DFT results

r²SCAN gives Ag2Mg29GeO32 (#65) (face: (1 1 0)) an overpotential of oxygen evolution of 1.01 V, a free energy of the step from OH to O of 2.24 eV and a free energy of adsorbed OH of 1.02 eV.